First-principles data

According to r²SCAN, Zr5Rh4Pd [P4/mmm] has a CIE 1976 lightness of 71, an a* value of 11, a b* value of 13 and a C* of 17. According to r²SCAN, Al2La5 [Ibam] has a CIE 1976 lightness of 85, an a* value of -2, a b* value of 2 and a C* of 2. At the r²SCAN level, ordered Hf0.25Zr0.5Ti0.25N [P2/m] shows a CIE 1976 lightness of 93, an a* value of -3, a b* value of 18 and a C* of 18. At the r²SCAN level, ordered LaCuSn0.5Ge0.5 [P-6m2] shows a CIE 1976 lightness of 71, an a* value of 3, a b* value of 3 and a C* of 4. At the r²SCAN level, Mo3Nb2Ta2 [R-3m] shows a CIE 1976 lightness of 82, an a* value of 1, a b* value of 1 and a C* of 1. At the r2SCAN+rVV10 level, AuIBr [P-1] shows a CIE 1976 lightness of 60, an a* value of -7, a b* value of 15 and a C* of 17. According to r²SCAN, Ca3Rh4P4 [I-43m] has a CIE 1976 lightness of 73, an a* value of 0.00, a b* value of 7 and a C* of 7. At the r²SCAN level, Ga2PdRhTi2 [P-6m2] shows a CIE 1976 lightness of 79, an a* value of 2, a b* value of 0.00 and a C* of 2. According to r²SCAN, Sc4Mg3Cu [P4/mmm] has a CIE 1976 lightness of 79, an a* value of 1, a b* value of 4 and a C* of 4. According to r²SCAN, RhCoZrSc [F-43m] has a CIE 1976 lightness of 75, an a* value of 2, a b* value of 4 and a C* of 5. At the r²SCAN level, Nb10Si6C [P-31m] shows a CIE 1976 lightness of 78, an a* value of 3, a b* value of 4 and a C* of 5. According to r²SCAN, VWIr3 [P-1] has a CIE 1976 lightness of 83, an a* value of 0.00, a b* value of 1 and a C* of 1. According to r²SCAN, LaZn3Ga2 [C2/m] has a CIE 1976 lightness of 81, an a* value of 0.00, a b* value of -1 and a C* of 1. At the r²SCAN level, RuMnP [P-62m] shows a CIE 1976 lightness of 76, an a* value of 1, a b* value of -2 and a C* of 3. At the r²SCAN level, Ga3Au4AgLa2 [P-4m2] shows a CIE 1976 lightness of 81, an a* value of -1, a b* value of 14 and a C* of 14. According to r²SCAN, RhOsSc2 [Fm-3m] has a CIE 1976 lightness of 70, an a* value of 14, a b* value of 2 and a C* of 14.